Calculated properties

B3LYP-D4/C-PCM run on Ge(GeH3)3-GeH3 + HF reaction in water (Ge-Ge cleavage, Ge cluster model), 3 extra explicit H2O, [etchant] = 1 M, direct route, no adduct (remark: this method missed its lab check; ωB97M-V's barriers for Ge and SiGe are far above those from measured etch rates) finished: increase in Gibbs energy at 25 °C across the pair of points setting the barrier in ωB97M-V = 181.1 kJ/mol
transition-state theory on r²SCAN+rVV10 run on Cu2O(100) with 5.6 bridging OH per nm² (a model of copper's native oxide), tetrakis(dimethylamido)hafnium adsorbed on a full inhibitor layer of bis(dimethylamino)dimethylsilane (bound by SiMe2(NMe2)2 + H* → SiC4H12N* + C2H7N; 1.4 per nm²), less one molecule per cell,, 1.43 nm² cell, gas at 10 Pa (remark: not checked against measurements; with estimated vibrations) finished: log10 θ_mol,eq (fractional, non-reactive) at 250 °C = -4.3
HSE06 run on bixbyite In2O3 in Ia-3, vacancy of In, charge +2, spin 3/2, on the In site with 6 O at a mean 2.19 Å, about C2 symmetry, nucleus: O with 1 O at 1.31 Å and 1 In at 2.47 Å, 3.51 Å from the atom with the most spin, mean of 2 alike (remark: a lower, rearranged state exists; the state is in doubt; the ground state is unsure) finished: smallest-magnitude principal value of the ¹⁷O hyperfine tensor = 11.1 MHz, ¹⁷O principal hyperfine coupling constant (middle by magnitude) = 13.1 MHz, largest-magnitude principal value of the ¹⁷O hyperfine tensor = -72.0 MHz, A_iso^core(¹⁷O) = 23.3 MHz
r²SCAN molecular dynamics run on surface obtained by adding 8.4 F atoms per nm² to the bare (100) face of TiN, recoil ejection of F from the surface, topmost F, bonded to 1 surface Ti atom, initial velocity along the outward normal, 0.71 nm² supercell, T = 0 K (remark: not checked against measurements) finished: estimated residual outward kinetic energy of F after escape, for a recoil energy of 6.553 eV = 0.29 eV, estimated residual outward kinetic energy of F after escape, for a recoil energy of 8.389 eV = 2.23 eV
r²SCAN+rVV10 run on a shorted capacitor of polar (Pca21) HfO2 (001) between Ta-ended TaC(111) electrodes, 8 cation planes thick, rock-salt TaC strained to fit the film, abrupt single-domain model, polarization counted from cubic fluorite, planes counted from the interface that the polarization points away from (remark: not checked against measurements) finished: out-of-plane polar offset Δz(cation–anion) at cation plane 2 = 0.29 Å, out-of-plane polar offset Δz(cation–anion) at cation plane 3 = 0.31 Å, out-of-plane polar offset Δz(cation–anion) at cation plane 4 = 0.31 Å, out-of-plane polar offset Δz(cation–anion) at cation plane 5 = 0.32 Å, out-of-plane polar offset Δz(cation–anion) at cation plane 6 = 0.32 Å, out-of-plane polar offset Δz(cation–anion) at cation plane 7 = 0.32 Å
B3LYP-D4/C-PCM run on aqueous H2O2 oxidation of the Si-Ge bond in a Si(OSiH3)3-GeH3 cluster representing SiGe with a native oxide layer, 3 extra explicit H2O, [etchant] = 1 M, multistep oxidation pathway (remark: this method missed its lab check; ωB97M-V's barriers for Ge and SiGe are far above those from measured etch rates) finished: increase in Gibbs energy at 25 °C across the pair of points setting the barrier in ωB97M-V = 111.5 kJ/mol
transition-state theory on rev-vdW-DF2//r²SCAN+rVV10 run on pristine Ru(0001), reaction [C4H9S]* + Ru(C6H6)(chd) → [C4H9S]Ru(C6H6)* + chd (Ru(C6H6)(chd) = (benzene)(1,3-cyclohexadiene)ruthenium) at a full inhibitor layer of butanethiol (bound by BuSH → C4H9S* + ½ H2; 5.7 per nm²), in-plane cell area 1.57 nm², pressure of the gas 10 Pa (remark: not checked against measurements; from a constrained structure, not a true saddle; with estimated vibrations) finished: kB T² d ln k/dT for the reaction from the adsorbed state at 250 °C = 7.10 eV, log10[k(250 °C)/s⁻¹] for the adsorbed precursor state reacting = -55.5, log10 of the reaction probability at 250 °C = -69.8
rev-vdW-DF2//r²SCAN+rVV10 run on amorphous HfO2 with 6.7 OH per nm², MoF6 adsorbed, 1.19 nm² cell (remark: not checked against measurements; includes a rearrangement of the surface; one patch of a glass that a learned potential made) finished: molecular E_ads, negative for exothermic adsorption = -2.10 eV